Calculated properties

* ZnSi₅ (Cmmm, #65): PBEsol lowest zone-center optical phonon frequency (negative if imaginary) -102.1 cm^-1
* LiH₃N₃C₃S₃Cl (R3m, #160): PBEsol lowest zone-center optical phonon frequency (negative if imaginary) -82.12 cm^-1, ⟨ε∞⟩ 3.666, long-wavelength index of refraction (isotropic average) 1.915
* NiLuSi (I4₁md, #109): PBEsol lowest zone-center optical phonon frequency (negative if imaginary) 80.71 cm^-1
* Sn₃As₄ (P4̄3m, #215): r2SCAN lowest zone-center optical phonon frequency (negative if imaginary) 59.01 cm^-1
* HgCdSTe (P3m1, #156), (112̄0) in-plane biaxial strain of +1%: LDA lowest zone-center optical phonon frequency (negative if imaginary) 24.77 cm^-1
* C₆H₁₈Cr₂N₁₂ (R3̄, #148), pressurized to 4 GPa: r²SCAN+rVV10 lowest zone-center optical phonon frequency (negative if imaginary) 71.98 cm^-1
* PbIn₂Ca (P4/mmm, #123): HSE06 lowest zone-center optical phonon frequency (negative if imaginary) 50.56 cm^-1
* C6H4F4Br2Bi2 (P-1): rVV10 lowest zone-center optical phonon frequency (negative if imaginary) 26.18 cm^-1
* Pb3CdS3Se (R3m): PET-OMAD-S (machine-learned potential) lowest zone-center optical phonon frequency (negative if imaginary) 40.42 cm^-1
* Si₂Ge₃C (P3m1, #156): MACE-MPA-0 (machine-learned potential) lowest zone-center optical phonon frequency (negative if imaginary) 59.21 cm^-1
* Ni3PdSn3 (Cm): MACE-MPA-0 (machine-learned potential) lowest zone-center optical phonon frequency (negative if imaginary) 54.79 cm^-1
* Zr3Ni4Zn2 (C2/m): MACE-MPA-0 (machine-learned potential) lowest zone-center optical phonon frequency (negative if imaginary) 51.80 cm^-1
* Fe₂Ni₃Co (P3m1, #156): MACE-MPA-0 (machine-learned potential) lowest zone-center optical phonon frequency (negative if imaginary) 67.57 cm^-1
* WLi₆O₆ (R3̄, #148): PBEsol lowest zone-center optical phonon frequency (negative if imaginary) 171.8 cm^-1, ⟨ε∞⟩ 3.630, long-wavelength index of refraction (isotropic average) 1.905, birefringence Δn (ne − no) -0.018
* Co₈InGeAl₆ (Fmmm, #69): MACE-MPA-0 (machine-learned potential) lowest zone-center optical phonon frequency (negative if imaginary) 99.44 cm^-1
* beta-beryllium monoxide, (001) biaxial strain, ε∥ = +1%, ε⊥ = 0: PBEsol lowest zone-center optical phonon frequency (negative if imaginary) 186.8 cm^-1, ⟨ε∞⟩ 3.047, long-wavelength index of refraction (isotropic average) 1.746, birefringence Δn (ne − no) -0.018 [experiment: unstrained BeO (P63mc): size of the birefringence 0.014 (single crystal); unstrained BeO (hexagonal, P63mc): refractive index 1.72 (at 589 nm); unstrained BeO (wurtzite, P63mc): electronic permittivity 2.95]